Simulation summary

MgCrV3S8 in R3m by r2SCAN => electric field gradient V_zz at Mg -0.65 ×10²¹ V/m², asymmetry parameter of the electric field gradient at Mg 0.00, size of the Mg NMR quadrupolar coupling C_Q 3.15 MHz, highest-frequency Mg NQR line 0.944 MHz, electric field gradient V_zz at Cr 0.11 ×10²¹ V/m², asymmetry parameter of the electric field gradient at Cr 0.00